Formula; Symmetry; Case; Method; Near-Fermi-level density of states (DOS, window half-width ≈ 0.4 eV) [states/eV per atom]
RbZrFeAs2; I-4m2; no spin; DFT-PBE; 0.925